DFT results

With r2SCAN+rVV10, we obtain for MoNi2S2Se4 (P3m1) a V/N of 19.1 Å³/atom. Calculations on Fe2MnPd2Pt (P4mm) with r2SCAN yield a density of electronic states g(E) within roughly 0.4 eV on either side of the Fermi level of 0.632 states/eV per atom and a largest atomic spin magnetic moment of 4.161 Bohr magnetons. With PET-OMat-S (machine-learned potential), we obtain for B2In5N8Sc (P3m1) (remark: without LO-TO splitting) a top zone-centre optical mode of 1218 cm-1. With PBEsol, we obtain for C7Si6Sn (Imm2) an E_f of -0.08 eV/atom. Calculations on Chevrel-phase Mo3S4 with GAM yield an E_f of -0.39 eV/atom. With PET-OMat-S (machine-learned potential), we obtain for Hg6S2SeTe3 (C2/m) (remark: without LO-TO splitting) a top zone-centre optical mode of 136 cm-1. With rev-vdW-DF2, we obtain for Mo2Co5Rh (Amm2) a density of electronic states g(E) within roughly 0.2 eV on either side of the Fermi level of 0.800 states/eV per atom, a spin polarization around the Fermi energy of -2.29 % and a largest atomic spin magnetic moment of 0.471 Bohr magnetons. With HSE06, we obtain for NaMgScI6 (P312) a calculated minimum direct band gap of 3.406 eV. Calculations on Cd6S5Se (R3m) with PET-OMAD-S (machine-learned potential) yield an E_f of -0.62 eV/atom. Calculations on AuIn4Ni (P4/mmm) with PET-OMat-S (machine-learned potential) yield a G_Hill of 26.81 GPa, a modulus of elasticity (Hill average) of 69.98 GPa, a C11 of 95.02 GPa, a C12 of 39.89 GPa, a C13 of 44.69 GPa and a C33 of 90.04 GPa. With MS0, we obtain for Nb5CrMn4 (P4/mmm) a density of electronic states g(E) within roughly 0.2 eV on either side of the Fermi level of 0.451 states/eV per atom and a largest atomic spin magnetic moment of 0.080 Bohr magnetons. Calculations on Co6NiPt (Pmm2) with MACE-MPA-0 (machine-learned potential) yield an E_f of -0.01 eV/atom. With HSE06, we obtain for AsCu3S4 (P-43m) (+2% uniaxial deformation along [001]) a density of electronic states g(E) within roughly 0.2 eV on either side of the Fermi level of 0.101 states/eV per atom. Calculations on AgAu2InPd (P3m1) with PBEsol yield a density of 12.68 g cm⁻³, a mean distance to the closest neighbouring atom of 2.704 Å, a length of lattice vector a of 4.443 Å, a c-axis length of 5.539 Å and an average of the 6 shortest interatomic distances from the Ag site of 2.699 Å. With HSEsol, we obtain for FeTi2V3 (R-3m) a calculated E_gap of 0.00 eV. With PBEsol, we obtain for CoFe2Ni5 (Cmmm) an E_f of -0.05 eV/atom.